Computed values

formula & space group & system & method & remark & result \\
\hline
rhenium ditelluride & - & Va$_{\mathrm{Te}}^{0}$ center (site 1 of 4) in a sheet, 36-atom cell, Te-rich & PBEsol & - & formation energy 3.0 eV \\
β-tungsten diphosphide & - & Li$_{\mathrm{W}}$ center, 1 in 12 & HSE12s & - & density of states within about 0.4 eV of the Fermi level 0.153 states/eV per atom \\
Ni$_2$Sc$_2$Se$_7$ & Fd$\bar{3}$m, #227 & - & mBEEF & doubtful: it includes the strain energy of another functional's geometry & formation energy -0.8 eV per atom \\
Al$_4$NiPtIr$_2$ & P4mm, #99 & Va$_{\mathrm{Al}}^{0}$ center (next to 6 Al, 4 Ir and 4 Pt), 32-atom cell & PBEsol & - & density of states within about 0.4 eV of the Fermi level 0.330 states/eV per atom \\